Computed values

Formula; Case; Theory; Remark; Result
ZrO2, tetragonal, S.G. P42/nmc, 6.25% of cation sites occupied by Ce; clamped to the polar phase's (001) plane at -2% biaxial strain, in its own lowest orientation, one quasi-random Zr30Ce2O64 cell; r2SCAN meta-GGA; not checked against measurements; ε_∞ (mean) 5.23
the reaction HCN* → CN* + H* on Si-terminated tetragonal WSi2(112); -; harmonic transition-state theory on optB88-vdW//rev-vdW-DF2; "the same calculation in rev-vdW-DF2 missed its lab check on barriers; the surface itself rearranges"; "lg(k_fwd/s⁻¹) at 200 °C 1.0; lg(k_fwd/s⁻¹) at 300 °C 3.2; lg(k_fwd/s⁻¹) at 400 °C 4.8"